Calculated properties

Within CAM-B3LYP, Ga4P2AsSb (P3m1) is found to have an average volume per atom of 23 Å³ per atom.
Within GGA-PBEsol, SrSbBiO6 (P312) is found to have an incompressibility of 88 GPa.
Within PET-OMat-S (machine-learned potential), HfRu2Ga (P4/mmm) is found to have an average volume per atom of 15 Å³ per atom.
Within HSE06+D3(BJ), ordered BiSbS1.5Se1.5 (R3m) is found to have a calculated E_gap of 0.7 eV.